Calculated properties

Task: estimate the r2SCAN+rVV10 result for a-Ge0.28Sb0.17Se0.55 (remark: a learned potential made the glass; this method failed its lab check; its conductivities tend to be low).
Answer: Allen–Feldman (AF) thermal conductivity at T = 300 K 0.168 W/mK and thermal diffusivity α at 300 K 0.122 mm²/s

Task: estimate the r2SCAN+rVV10 result for a-HfMgOxNy (Hf:Mg = 84:16, O:N = 79:21) (remark: a learned potential made the glass; this method failed its lab check; its conductivities tend to be low).
Answer: Allen–Feldman (AF) thermal conductivity at T = 300 K 0.805 W/mK and thermal diffusivity α at 300 K 0.322 mm²/s

Task: estimate the r2SCAN+rVV10 result for amorphous Zn78In22 oxide (remark: a learned potential made the glass; this method failed its lab check; its conductivities tend to be low).
Answer: Allen–Feldman (AF) thermal conductivity at T = 300 K 0.755 W/mK and thermal diffusivity α at 300 K 0.285 mm²/s

Task: estimate the r2SCAN+rVV10 result for a-Zn0.55Ga0.28Zr0.17O1.31 (remark: a learned potential made the glass; this method failed its lab check; its conductivities tend to be low).
Answer: Allen–Feldman (AF) thermal conductivity at T = 300 K 0.843 W/mK and thermal diffusivity α at 300 K 0.318 mm²/s

Task: estimate the r2SCAN+rVV10 result for a-Ge0.5Si0.11Sb0.09S0.3 (remark: a learned potential made the glass; this method failed its lab check; its conductivities tend to be low).
Answer: Allen–Feldman (AF) thermal conductivity at T = 300 K 0.237 W/mK and thermal diffusivity α at 300 K 0.156 mm²/s

Q: What does r2SCAN+rVV10 give for amorphous In11Sn7Se52Te30 (remark: a learned potential made the glass; this method failed its lab check; its conductivities tend to be low)?
A: The Allen–Feldman (AF) thermal conductivity at T = 300 K is 0.151 W/mK and the thermal diffusivity α at 300 K is 0.118 mm²/s.

Q: What does r2SCAN+rVV10 give for amorphous Ge47Se53 (remark: a learned potential made the glass; this method failed its lab check; its conductivities tend to be low)?
A: The Allen–Feldman (AF) thermal conductivity at T = 300 K is 0.196 W/mK and the thermal diffusivity α at 300 K is 0.134 mm²/s.

Q: What does r2SCAN+rVV10 give for amorphous La50Zr50 oxynitride with 25% N (remark: a learned potential made the glass; this method failed its lab check; its conductivities tend to be low)?
A: The Allen–Feldman (AF) thermal conductivity at T = 300 K is 0.775 W/mK and the thermal diffusivity α at 300 K is 0.359 mm²/s.